r²SCAN+rVV10 predicts that cubic HgRh2Se4 (space group Fd-3m) has a volume of 21.7 Å³ per atom.
r2SCAN predicts that NiPt (space group P-3m1) has a volume of 13.4 Å³ per atom.
r2SCAN gives monoclinic Ba8Bi2O11 (space group Cm) a volume of 20.3 Å³ per atom.
r²SCAN+rVV10 gives Sn2SeS (space group R3m) a volume of 27.4 Å³ per atom.